* IrTe6Cl3 (space group R-3c): r²SCAN+rVV10 number of electrons in occupied 3p states per Cl atom 5.5, centre of gravity of the occupied Cl 3p states with respect to the top of the valence band -2.63 eV
* yttrium silicide (YSi3) (space group I4/mmm): r2SCAN number of electrons in occupied 4d states per Y atom 2.3, occupied Y 4d band center relative to the Fermi level -3.45 eV, number of electrons in occupied 3p states per Si atom 2.7, occupied Si 3p band center relative to the Fermi level -4.34 eV
* Pt-Cu-Zn compound PtCu5Zn4 (space group C2/m): r2SCAN number of electrons in occupied 5d states per Pt atom 9.3, occupied Pt 5d band center relative to the Fermi level -3.68 eV, number of electrons in occupied 3d states per Cu atom 9.8, occupied Cu 3d band center relative to the Fermi level -3.26 eV, number of electrons in occupied 3d states per Zn atom 10, occupied Zn 3d band center relative to the Fermi level -7.76 eV
* aluminum oxide (Al2O3) (space group Pna2_1): r2SCAN number of electrons in occupied 3p states per Al atom 0.7, centre of gravity of the occupied Al 3p states with respect to the top of the valence band -4.03 eV, number of electrons in occupied 2p states per O atom 5.2, centre of gravity of the occupied O 2p states with respect to the top of the valence band -2.91 eV